Simulation summary

crystal & case & theory & remark & intrinsic activation energy of the surface step, from the adsorbed reactant [eV] & activation energy of the reverse reaction from the separately adsorbed products [eV] \\
\hline
reaction CH3OH* → CH3O* + H* on Mo(110) with 1.1 toluene per nm² preadsorbed & surface cell area 1.75 nm² & optB88-vdW//rev-vdW-DF2 & the same calculation in rev-vdW-DF2 missed its lab check on clean surfaces' barriers & 0.28 & 1.89 \\